DFT results

Crystal, Space group, Theory, Result
Mg5Au6Ge, Cmmm, r2SCAN, permittivity at 633 nm (ε1) -24; permittivity at 633 nm (ε2) 19
ScZr6N8, Fm-3m, r2SCAN, unscreened plasma energy of free electrons 5.44 eV; lowest plasmon 1.77 eV; width of clear window above plasmon 0.00 eV; sunlight absorbed by an opaque piece 46 %; daylight through a 10 nm film 78 %; mean interband ε2 from 800 to 2500 nm 0.24
Ba2LaIrO6, "Fm-3m, #225", r2SCAN, elastic constant (C11) 272 GPa; elastic constant (C12) 71.0 GPa; elastic constant (C44) 29.1 GPa
ScAg3, "Pmmn, #59", r2SCAN, bulk modulus 99 GPa